DFT results

formula & symmetry & system & theory & result \\
\hline
PdAg₂Cu₃Sn₆ & P3m1, #156 & - & PET-OMat-S (machine-learned potential) & formation energy from the elements -0.09 eV/atom \\
Mn₂Au₄Zn₃ & C2/m, #12 & - & PBEsol & volume 15.3 Å³ per atom \\
Sn₃GeSi₂ & C222, #21 & - & PET-OMat-S (machine-learned potential) & isotropic shear modulus μ (Hill approximation) 32.69 GPa; aggregate Young's modulus Y (VRH) 79.99 GPa; largest normal-mode wavenumber at the simulation cell's Brillouin-zone center 326.9 cm⁻¹; energy relative to the I-4m2 ordering -0.116 meV atom⁻¹; Voigt-Reuss-Hill Poisson ratio ν_VRH 0.223; Vickers hardness HV from an empirical formula 4.936 GPa \\
pentaborane(9) & I4mm, #107 & - & optB88-vdW & average electron effective mass 0.98 mₑ \\
Mg₂Pb₃S₃Se₂ & R-3m, #166 & - & mTASK & hole effective mass mh* harmonically averaged over directions 0.277 mₑ; median energy of optical transitions 5.187 eV \\
GaAlN2 & C2/m & - & PBEsol & bulk modulus 152 GPa \\
ZnNi₅ & P-62m, #189 & on the lattice of MgNi5 & PBEsol+DMFT & largest persistent d-electron local moment in the paramagnet 0.285 μB; highest instantaneous on-site magnetic moment of the d electrons 1.017 μB; mass enhancement m*/m 2.258 \\
MgHfRh₄Zn₂ & P4/mmm, #123 & P4/mmm order with 100% unlike pairs & OFR2 & computed electronic band gap 0.00 eV \\